Simulation summary

| formula | space group | system | functional | remark | surface energy [J/m²] | measured |
|---|---|---|---|---|---|---|
| rock-salt TiN | - | (001) slab, t_film = 12.7 Å | PET-OMAD-S (machine-learned potential) | - | 1.35 | - |
| beta-GaN | - | (110) slab, t_film = 4.8 Å | vdW-DF-cx | doubtful: it includes the strain energy of another functional's geometry | 2.12 | - |
| MgIn3 | Pm-3m | (111) slab, t_film = 5.4 Å | DFT-PBE | - | 0.40 | - |
| alpha-cristobalite SiO2 | P41212 | (100) slab, t_film = 5.1 Å | optB86b-vdW | doubtful: it includes the strain energy of another functional's geometry | 0.78 | SiO2 (phase not stated): mean surface energy = 0.287 J/m² |